First-principles data

compound; symmetry; case; method; remark; formation energy [eV]
chalcopyrite zinc silicon diphosphide; I-42d, tetragonal; neutral silicon on the zinc site, 32-atom host supercell, chemical potentials taken from the elemental phases; SevenNet-l3i5 (machine-learned potential); -; 1.31
gamma-brass Ir2Zn11; -; neutral zinc on the iridium site, in the iridium-rich limit, using a cell of 26 atoms; PET-OMat-S (machine-learned potential); -; 1.45
SiO2; I-4; neutral Si vacancy, 36-atom cell, O-rich; PBE; doubtful: it includes the strain energy of another functional's geometry; 4.83
TiSnS2Te2; P3m1; neutral Te vacancy (next to 3 Ti), 24-atom cell, from the pure elements; r²SCAN+D3(BJ); -; 2.29
Ti3SnSe8; -; neutral tin on the selenium site (next to 1 Sn and 2 Ti) in a sheet, 36-atom host supercell, chemical potentials taken from the elemental phases; PBEsol; -; 0.90
monoclinic Be12Ta; C2/m, monoclinic; neutral vacancy on the beryllium sublattice (12-fold site), in the beryllium-rich limit, using a cell of 26 atoms; PBE; doubtful: it includes the strain energy of another functional's geometry; 1.58
rhombohedral CsCaH3 (caesium calcium hydride); R-3m, rhombohedral; neutral vacancy on the hydrogen sublattice, biaxial ε∥ = -1%, (111) plane in the ordered lattice's basis, cell size 45 atoms, μi at pure-element values; LDA; -; 1.50
triclinic W4S5Se3; P1, triclinic; neutral sulfur on the selenium site (site 3 of 3), 24-atom host supercell, chemical potentials taken from the elemental phases; LDA; doubtful: it includes the strain energy of another functional's geometry; -0.60
rhombohedral WSiC2; R3m, rhombohedral; neutral carbon on the tungsten site, 28-atom host supercell, chemical potentials taken from the elemental phases; r2SCAN; -; 2.05
orthorhombic Nb2MoReS8; Pmm2, orthorhombic; neutral vacancy on the niobium sublattice (site 2 of 2), 24-atom host supercell, chemical potentials taken from the elemental phases; LDA; doubtful: it includes the strain energy of another functional's geometry; 7.63
rhombohedral Al2AsSb; R3m, rhombohedral; neutral vacancy on the aluminum sublattice (next to 1 As and 3 Sb), biaxial ε∥ = +1.5% in (0001) ({111} in cubic indices), 52 atoms/cell, μi from the pure elements; PET-OMAD-S (machine-learned potential); -; 2.39
hexagonal MgIn5; P-62m, hexagonal; neutral magnesium on the indium site (next to 10 In and 2 Mg), in the indium-rich limit, using a cell of 36 atoms; PBE; -; -0.07